{"formula": "MnO4Ti", "sg": "P21/c", "case": "under biaxial strain of +2% in the (001) plane", "xc": "DFT (PBEsol)", "net magnetization [μ_B/atom]": 0.00}